B on Si's site with added H near the interface of SiO2 on Si(001) (model 3), 7.7 Å into the Si from interface 1 by TASK (remark: one site in one model; one charge is only metastable; the passivant doesn't stay bonded at the defect; its depth differs with its charge; the same calculation in HSE06 missed its lab check) => E_t − E_v (-1/-2), Si 1.47 eV